Simulation summary

Compound  Case  Method  Remark  Spin-up RA product [fΩ m²]  Specific resistance for spin-down electrons [fΩ m²]
Mn at the Σ9 symmetric tilt GB in fcc Cu with boundary plane (221) and tilt axis [1-10]  substituting for Cu, 2.61 solute atoms per nm²  PBEsol + Landauer transport  the same calculation in r2SCAN missed its lab check on pure metals' clean boundaries; the functionals differ widely on the added resistance; what a magnetic solute adds depends strongly on the functional; may not be converged  0.508  0.773
Mo(110)/Cu(111) (bcc/fcc) contact with an interlayer of 28.4 O atoms per nm²  listed from the bottom up, matched at 11:14 surface cells, strained by up to 1.7%, each crystal's close-packed rows turned from the last one's by 4°  r2SCAN + Landauer transport  this method missed its lab check on sharp joins of pure metals; an idealized interface  13.5  14.5
body-centred cubic Mo(110) / melt-quenched TiN / body-centred cubic Mo(110) structure with a TiN thickness near 10 Å  the lowest in energy of 3 small samples, listed from the bottom up, close-packed rows parallel  PBEsol + Landauer transport  the same calculation in r2SCAN missed its lab check on sharp joins of pure metals; a learned potential made the glass; the film has reacted with the leads; its magnetic state is unsure  7.56  7.56
hcp Ti(0001) / Si-terminated fluorite CoSi2(111) junction  listed from the bottom up, matched at 12:7 surface cells, strained by up to 1.1%, each crystal's close-packed rows turned from the last one's by 11°  PBEsol + Landauer transport  the same calculation in r2SCAN missed its lab check on sharp joins of pure metals; an idealized interface; may not be converged; its magnetic state is unsure  5.24  5.22
Mn on the Co site at the Σ11 (113)[1-10] symmetric tilt grain boundary of fluorite-structured CoSi2  1.07 solute atoms per nm²  PBEsol + Landauer transport  the same calculation in r2SCAN missed its lab check on pure metals' clean boundaries; the functionals differ widely on the added resistance; what a magnetic solute adds depends strongly on the functional; the functionals differ on the solute's moment; may not be converged  3.78  3.78
Co substituting for Ni at the Σ3 (112)[1-10] symmetric tilt grain boundary in CsCl-type NiAl  1.24 solute atoms per nm²  r2SCAN + Landauer transport  this method missed its lab check on pure metals' clean boundaries; the solute hardly binds there; the solute's site lies off the boundary plane; the functionals differ widely on the added resistance; what a magnetic solute adds depends strongly on the functional; the functionals differ on the solute's moment; may not be converged  0.586  0.918
bcc Mo(110)/O/bcc Mo(110) junction with 28.5 O atoms per nm²  listed from the bottom up, close-packed rows parallel  LDA + Landauer transport  the same calculation in r2SCAN missed its lab check on sharp joins of pure metals; an idealized interface; its magnetic state is unsure; a lower structure may exist  11.5  11.5
Co on the Si sublattice at the (011) twin in C54 TiSi2  0.88 solute atoms per nm², with a the shortest axis and c the longest  r2SCAN + Landauer transport  this method missed its lab check on pure metals' clean boundaries; what a magnetic solute adds depends strongly on the functional; the functionals differ on the solute's moment; may not be converged  2.21  2.09
Co substituting for Al at the (211) twin boundary in θ-CuAl2  1.36 solute atoms per nm²  r2SCAN + Landauer transport  this method missed its lab check on pure metals' clean boundaries; may include another fault beside the boundary; what a magnetic solute adds depends strongly on the functional; the functionals differ on the solute's moment; may not be converged  2.15  2.14
body-centred cubic W(110) / melt-quenched Ti2ON / body-centred cubic W(110) structure with a Ti2ON thickness near 10 Å  the lowest in energy of 3 small samples, listed from the bottom up, close-packed rows parallel  PBEsol + Landauer transport  the same calculation in r2SCAN missed its lab check on sharp joins of pure metals; a learned potential made the glass; the film has reacted with the leads; its magnetic state is unsure  10.2  10.2
(21-34) TB in hcp-Ti  -  r2SCAN + Landauer transport  this method missed its lab check  4.10  4.82
fcc Cu(111) leads across roughly 10 Å of liquid-quenched Ti2ON  the lowest in energy of 3 small samples, listed from the bottom up, close-packed rows parallel, the two leads aligned  r2SCAN + Landauer transport  this method missed its lab check on sharp joins of pure metals; a learned potential made the glass  7.96  8.21
hcp Ru (11-21)[1-100] symmetrical tilt grain boundary containing Co  substituting for Ru, 4.77 solute atoms per nm²  r2SCAN + Landauer transport  this method missed its lab check on pure metals' clean boundaries; what a magnetic solute adds depends strongly on the functional; the functionals differ on the solute's moment; may not be converged  0.970  0.825
Mn substituting for Si at the (110) twin boundary in MnP-type NiSi  2.94 solute atoms per nm²  r2SCAN + Landauer transport  this method missed its lab check on pure metals' clean boundaries; what a magnetic solute adds depends strongly on the functional; may not be converged  3.23  3.37
Ni at the Σ5 (210)[001] symmetric tilt grain boundary in fcc Rh  substituting for Rh, 1.24 solute atoms per nm²  LDA + Landauer transport  the same calculation in r2SCAN missed its lab check on pure metals' clean boundaries; what a magnetic solute adds depends strongly on the functional; the functionals differ on the solute's moment; may not be converged; its magnetic state is unsure  0.695  0.695
CsCl-type RuAl bicrystal with Ni-for-Al substitution at its Σ5 (310)[001] symmetric tilt boundary  3.55 solute atoms per nm²  LDA + Landauer transport  the same calculation in r2SCAN missed its lab check on pure metals' clean boundaries; what a magnetic solute adds depends strongly on the functional; the functionals differ on the solute's moment; may not be converged; its magnetic state is unsure  4.60  4.60
Mn at the Σ5 (210)[001] symmetric tilt grain boundary in fcc Ir  substituting for Ir, 3.03 solute atoms per nm²  r2SCAN + Landauer transport  this method missed its lab check on pure metals' clean boundaries; what a magnetic solute adds depends strongly on the functional; may not be converged  1.16  1.22
bcc Mo(110) / 9 atomic planes of O-terminated monoclinic MoO2(010) / hcp Ru(0001) junction  listed from the bottom up, matched at 23:6:27 surface cells, strained by up to 4%, each crystal's close-packed rows turned from the last one's by 5° then 24°  r2SCAN + Landauer transport  this method missed its lab check on sharp joins of pure metals; an idealized interface; a layer is distorted or partly rebuilt; a lower structure may exist  8.50  8.24
hcp Ru(0001) / 7.2 O atoms per nm² / CsCl-type RuAl(110) junction  listed from the bottom up, matched at 15:8 surface cells, strained by up to 2%, close-packed rows parallel  LDA + Landauer transport  the same calculation in r2SCAN missed its lab check on sharp joins of pure metals; an idealized interface; its magnetic state is unsure; a lower structure may exist  3.19  3.19
bcc W(110) / L10 TiAl(101) junction  listed from the bottom up, matched at 12:6 surface cells, strained by up to 2.4%, close-packed rows parallel  r2SCAN + Landauer transport  this method missed its lab check on sharp joins of pure metals; an idealized interface; may not be converged; its magnetic state is unsure  5.38  5.85
B20 CoSi(001) / about 10 Å of melt-quenched TiN / B20 CoSi(001) junction  the lowest in energy of 3 small samples, listed from the bottom up, close-packed rows parallel  r2SCAN + Landauer transport  this method missed its lab check on sharp joins of pure metals; a learned potential made the glass; the film is partly ordered; sensitive to the cell, as the crystal has few channels  148  255
B20 CoSi(001) / 7 atomic planes of Ta-terminated rock-salt TaN(111) / B20 CoSi(001) junction  listed from the bottom up, matched at 5:12:5 surface cells, strained by up to 2.7%, each crystal's close-packed rows turned from the last one's by 7° then 7°  PBEsol + Landauer transport  the same calculation in r2SCAN missed its lab check on sharp joins of pure metals; an idealized interface; may not be converged; sensitive to the cell, as the crystal has few channels; its magnetic state is unsure  61.6  61.5
bcc Mo(110) / 9 atomic planes of O-terminated monoclinic MoO2(010) / bcc Mo(110) junction  listed from the bottom up, matched at 12:3:12 surface cells, strained by up to 2.8%, each crystal's close-packed rows turned from the last one's by 12° then 12°  LDA + Landauer transport  the same calculation in r2SCAN missed its lab check on sharp joins of pure metals; an idealized interface; a layer is distorted or partly rebuilt; its magnetic state is unsure; a lower structure may exist  7.14  7.14
Co impurity in a Σ7 [-111](321) symmetric tilt boundary of BCC W  substituting for W, 1.06 solute atoms per nm²  LDA + Landauer transport  the same calculation in r2SCAN missed its lab check on pure metals' clean boundaries; what a magnetic solute adds depends strongly on the functional; the functionals differ on the solute's moment; may not be converged; its magnetic state is unsure  2.22  2.22
bcc Mo(110) / about 7 Å of melt-quenched MoO2 / fcc Rh(111) junction  the lowest in energy of 3 small samples, listed from the bottom up, matched at 14:15 surface cells, strained by up to 1.7%, each crystal's close-packed rows turned from the last one's by 11°  LDA + Landauer transport  the same calculation in r2SCAN missed its lab check on sharp joins of pure metals; a learned potential made the glass; its magnetic state is unsure  10.5  11.1
Σ19 (116)[1-10] symmetric tilt grain boundary in bcc V  -  r2SCAN + Landauer transport  this method missed its lab check; may be that of a magnetically ordered state, which other functionals don't give; may not be converged; its magnetic state is unsure  3.12  3.50
the bcc Mo(110) / D022 Al3V(112) junction  listed from the bottom up, matched at 11:3 surface cells, strained by up to 0.7%, each crystal's close-packed rows turned from the last one's by 18°  r2SCAN + Landauer transport  this method missed its lab check on sharp joins of pure metals; an idealized interface; sensitive to the cell, as the crystal has few channels  24.0  26.0
stack of fcc iridium (111) topped by B20-phase CoSi (001)  listed from the bottom up, matched at 15:5 surface cells, strained by up to 1%, each crystal's close-packed rows turned from the last one's by 3°  PBEsol + Landauer transport  the same calculation in r2SCAN missed its lab check on sharp joins of pure metals; an idealized interface; sensitive to the cell, as the crystal has few channels; its magnetic state is unsure  33.5  33.5
Σ5 (210) twin boundary in B20 CoSi  -  LDA + Landauer transport  the same calculation in r2SCAN missed its lab check on pure metals' clean boundaries; sensitive to the cell, as the crystal has few channels; its magnetic state is unsure  62.2  62.2
Mn substituting for Al at the Σ5 (310)[001] symmetric tilt grain boundary in L12 Al3Sc  0.95 solute atoms per nm²  PBEsol + Landauer transport  the same calculation in r2SCAN missed its lab check on pure metals' clean boundaries; what a magnetic solute adds depends strongly on the functional; may not be converged  3.64  3.74
body-centred cubic W(110) / melt-quenched WO2 / body-centred cubic W(110) structure with a WO2 thickness near 7 Å  the lowest in energy of 3 small samples, listed from the bottom up, close-packed rows parallel  r2SCAN + Landauer transport  this method missed its lab check on sharp joins of pure metals; a learned potential made the glass; the film has reacted with the leads  35.0  16.9